Simulation summary

amorphous InGaZnO4, Zn atom (neighbours O at 1.94, 1.96, 1.97 and 2.13 Å; nearest metal Zn at 2.87 Å; 2.11 Å from the defect) at an O vacancy (charge +2; the missing O was bonded to 1 In and 3 Zn; nearest metals Zn at 2.0 Å, Zn at 2.1 Å, In at 2.3 Å, Zn at 2.6 Å and In at 3.2 Å) by r2SCAN meta-GGA (remark: such values missed their lab check; a learned potential made the glass) → ⁶⁷Zn NQCC (C_Q) 23.0 MHz, EFG asymmetry parameter η 0.81
wurtzite CdS, interstitial Cl atom (Cl(i)) by r²SCAN+rVV10 with HSE06 band edges (remark: a lower state may be missing; a further charge may be stable) → maximum stable charge state, q_max 1 e, lowest stable charge state -1 e
a-SiO2/a-InGaZnO4 interface with a nearby oxygen vacancy, 1.6 Å into the amorphous SiO2 from interface 1, at a site bonded to 2 Si + 1 Zn by HSE06 hybrid DFT (remark: one site in one model) → total spin magnetic moment (q = 0) 0.00 Bohr magnetons, minimum silicon–silicon separation across the vacancy in the 0 charge state 2.48 Å
the product complex of the gas-phase ligand exchange TaCl5 + Zn(C2H5)2 → Ta(C2H5)Cl4 + Zn(C2H5)Cl, singlet by PBE0-D3(BJ)//ωB97X-D3(BJ) (remark: not checked against measurements) → 298 K enthalpy referenced to the isolated reactants -101.0 kJ mol⁻¹